DFT results

With hybrid DFT (HSE06), we obtain for CsRbSc6In6N2O4F40 (P-1, no. 2) a calculated band gap Eg of 5.62 eV.
Calculations on Lu2MnO3CN2 (P-6m2, no. 187) with r2SCAN+rVV10 yield an enthalpy of formation of -2.24 eV/atom.
Calculations on Pd7CoNb (Imm2, no. 44) with DFT (r2SCAN) (remark: the magnetic order is undecided) yield a net spin moment of 0.00 μB/atom.
With DFT (r2SCAN), we obtain for FeHgCuS3 (C2, no. 5) a crystallographic density Dx of 5.63 g/cc, an energy above the lowest-energy combination of other phases of 58 meV per atom and a cohesive energy (E_coh) of 3.36 eV/atom.
With HSE06 with spin-orbit coupling, we obtain for Bi2OS2 (P4/nmm, no. 129) a difference between the direct and fundamental band gaps (HSE06+SOC) of 0.00 eV and a SOC-induced band gap narrowing (HSE06) of 0.62 eV.
Calculations on NbFeCa2O6 (P21/c, no. 14) with hybrid DFT (HSE06) yield a calculated Eg (direct) of 3.59 eV.
Calculations on Li4Mn9Fe2GeO16 (P-4m2) with r2SCAN+U yield a shear modulus of 30 GPa and a tensile modulus of 82 GPa.
Calculations on Al2GaZn4Mn4Mo2B2 (Cmmm, no. 65) with DFT (r2SCAN) yield an enthalpy of formation of -0.23 eV/atom.